DFT results

DFT-HSE06 run on PbZr₂SrBa₂O₉ (P-3m1) finished: calculated smallest direct gap = 4.961 eV, hole conductivity effective mass (directional harmonic mean) = 1.200 mₑ
DFT-PBEsol run on Cu₅AgRu₂ (P3m1), uniaxially strained by -1.5% along [0001] finished: optical reflectivity at a wavelength of 589 nm = 66.98 %, refractive index at 589 nm = 2.459, k at 589 nm = 4.222, refractive index at 193 nm = 1.126, k at 193 nm = 1.831
LDA (VWN) run on Hf3Br2Cl4 (P3m1) finished: calculated smallest direct gap = 1.417 eV
DFT-r2SCAN run on IrMo₂Ge₂ (P4/mbm) finished: calculated bandgap = 0.0 eV
r²SCAN+D3(BJ) run on cubic CdWSr₂O₆ (remark: doubtful) finished: hole conductivity effective mass (directional harmonic mean) = 0.618 mₑ
PBE+U run on Zn₃Co₃FeO₈ (C2/m) finished: volume per atom = 10 A^3/atom
mBEEF run on Sn₇Pd₃ (Im-3m) finished: DOS within ~0.4 eV of EF = 0.488 states/eV per atom
r²SCAN+rVV10 run on Cu₂Ni₅Ti (I4/mmm), +1.6% biaxial strain parallel to (001), zero out-of-plane strain (remark: doubtful: the average over energy may be far from the value at the Fermi level itself, and can even change the other way) finished: DOS within ~0.2 eV of EF = 0.708 states/eV per atom
DFT-PBEsol run on Pb4ZnS2Se3 (R-3m) finished: min. optical phonon freq. at Γ (imag. as negative) = 35.34 1/cm
r²SCAN+rVV10 run on Ge₃SSe₂Te₃ (P3m1) finished: heat of formation = 0.0 eV per atom
DFT (LDA) run on CO₂ (P4₂/mnm) finished: calculated bandgap = 6.3 eV
MACE-MPA-0+D3(BJ) (machine-learned potential) run on Ag2CdSnSe3Te (Cm) finished: heat of formation = -0.3 eV per atom